Q: What does r²SCAN give for rhombohedral KSn<sub>4</sub>P<sub>3</sub>O<sub>12</sub> [R3c] (temperature: 300 K)?
A: The four-phonon percentage of the total scattering rate of heat-carrying phonons is 13 and the percentage contribution of tunneling to thermal conductivity is 22.

Task: estimate the r²SCAN+U+rVV10 result for monoclinic CrH<sub>2</sub>Br<sub>6</sub> [C2/c].
Answer: DOS effective mass m<sub>d</sub>* of the conduction band 13 m_0, conduction band effective density of states N<sub>c</sub> at 300 K 1.2e+21 per cm³, energy separation to the next conduction band of the same spin 0.00 eV, valence-band hole effective mass 4.5 m_0, density-of-states mass m<sub>d</sub>* for holes 6.1 m_0 and effective density of states at the valence band edge at 300 K 3.8e+20 per cm³

Q: What does r²SCAN+rVV10 with HSE06 band edges give for the Ta<sub>2</sub>N(11-2-1)/rhombohedral GeTe(11-20) contact (remark: this method failed a lab check: a barrier's change between two metals on one substrate)?
A: The Schottky barrier Φ<sub>p</sub> is 0.05 eV.

Q: What does HSE06 + spin-orbit coupling give for electrons in monoclinic Ba<sub>5</sub>Nb<sub>2</sub>O<sub>11</sub> [C2/c]?
A: The absolute Seebeck coefficient S(T = 300 K) at doping level N = 1e+18 cm⁻³ is -584 μV K⁻¹, the absolute Seebeck coefficient S(T = 300 K) at doping level N = 1e+19 cm⁻³ is -386 μV K⁻¹, the absolute Seebeck coefficient S(T = 300 K) at doping level N = 1e+20 cm⁻³ is -191 μV K⁻¹ and the absolute Seebeck coefficient S(T = 300 K) at doping level N = 1e+21 cm⁻³ is -53 μV K⁻¹.

Q: What does r²SCAN give for tetragonal GaCo<sub>2</sub>Ge [P4/mmm]?
A: The spin wave stiffness parameter D<sub>sw</sub> is 956 meV Å² and the micromagnetic exchange stiffness is 12 pJ/m.

Q: What does HSE06 give for Se on the Sb site (Se<sub>Sb</sub>) in rhombohedral Sb<sub>2</sub>TeSe<sub>2</sub> [R3m] (site at 0 0 0, multiplicity 3, Wyckoff letter a)?
A: The (0/-) CTL above the VBM is 0.16 eV and the (0/-) CTL below the CBM is 0.49 eV.

Task: estimate the r²SCAN with HSE06 band edges result for interstitial Mg in MgBeSe2 [I-42d] (remark: further charges may be stable).
Answer: (2+/0) CTL above the VBM 2.41 eV and (2+/0) CTL below the CBM 1.23 eV

Q: What does r²SCAN+rVV10 give for the 197Au Mössbauer spectrum of monoclinic BiAuLa [C2/m]?
A: The Au quadrupole splitting is 2.11 mm/s, the V<sub>zz</sub> at the Au nucleus is 19.7 ×10²¹ V/m² and the η<sub>Q</sub>(Au) is 0.23.

Task: estimate the r²SCAN + spin-orbit coupling result for holes in hexagonal PtMg<sub>2</sub>Si [P6<sub>3</sub>/mmc] (remark: The undoped crystal's own electrons and holes change the coefficient by 10 μV/K or more up to 10²¹ per cm³ at 300 K, up to 10²¹ at 600 K and up to 10²¹ at 900 K, and the second set's often at heavier doping and lower temperature too. Those values hang on the overlap, and on giving electrons and holes the same relaxation time).
Answer: absolute Seebeck coefficient S(T = 900 K) at doping level N = 1e+21 cm⁻³ 4 μV K⁻¹

Q: What does r²SCAN give for AlGeP [P3m1]?
A: The hole polaron effective mass is 0.40 m_0.

Task: estimate the r²SCAN result for tetragonal AuNb<sub>4</sub>Ta<sub>4</sub> [I4/mmm].
Answer: V<sub>zz</sub> at the Ta nucleus -2.11 ×10²¹ V/m², η<sub>Q</sub>(Ta) 0.41, magnitude of e²qQ/h at the Ta site 161 MHz and highest Ta NQR frequency 34.0 MHz

Task: estimate the r²SCAN with HSE06 band edges result for a Cl atom occupying an O lattice site (Cl<sub>O</sub>) in rhombohedral Lu<sub>4</sub>Ba<sub>3</sub>O<sub>9</sub> [R3] (9b position, fractional coordinates 0.11, 0.76, 0.47, optimal growth conditions for forming the defect) (remark: further charges may be stable).
Answer: formation energy at the VBM for charge state +1 -1.70 eV

Task: estimate the r²SCAN+rVV10 result for Sb(0001) on Mo2C(101) (ζ-Fe2N structure).
Answer: interface separation energy 1.55 J/m^2, metal–substrate work of adhesion W<sub>a</sub> (not exceeding 2σ_metal) 0.60 J/m^2 and angle of contact 0 deg

Q: What does r²SCAN+rVV10 shifted to the HSE06 gap give for tetragonal AuFrBr<sub>3</sub> [I4/mmm]?
A: The 589 nm refractive index is 1.63.

Q: What does r²SCAN + spin-orbit coupling give for orthorhombic IrCo<sub>3</sub> [Pmm2]?
A: The Ir orbital magnetic moment (spin quantization axis along b) is 0.048 μ_B and the orbital magnetic moment of iridium with spins along c is 0.062 μ_B.

Q: What does HSE06 + spin-orbit coupling give for hexagonal Sr<sub>5</sub>P<sub>3</sub>F [P6<sub>3</sub>/mcm]?
A: The σ<sub>a</sub>/τ (undoped, 900 K) is 0.00042 ×10¹⁸ per Ω m s and the c-axis electrical conductivity per relaxation time σ/τ of the undoped material at 900 K is 0.0013 ×10¹⁸ per Ω m s.